Computed values

(112)[1-10] symmetric tilt boundary of a θ-CuAl$_2$ bicrystal with carbon in interstitial boundary sites, solute coverage 1.21 atoms/nm² / r2SCAN meta-GGA (remark: not checked against measurements; may include another fault beside the boundary; a lower structure may exist) / segregation energy relative to the equivalent site in bulk CuAl$_2$ (negative if bound), most stable site -0.30 eV